Simulation summary

With DFT-HSE06, we obtain for orthorhombic Ba2FeSbSe5 (space group Pnma, no. 62) a calculated least direct gap of 1.94 eV and a calculated band gap with spin-orbit coupling of 1.75 eV. Calculations on monoclinic Mn(SO4)Cl (space group C2/c, no. 15) with r²SCAN+U yield a calculated least direct gap of 1.30 eV. Calculations on Ca2MgAs2 (space group Cmc21) with GW (G₀W₀@r²SCAN) yield a calculated least direct gap of 2.68 eV, a quasiparticle weight at valence top of 0.77, a quasiparticle weight at conduction bottom of 0.78, a calculated band gap with spin-orbit coupling of 2.39 eV and a calculated least direct gap with spin-orbit coupling of 2.64 eV. Calculations on trigonal Ba3CoRu2O9 (space group P-3m1, no. 164) with DFT-HSE06 yield a calculated least direct gap of 2.11 eV.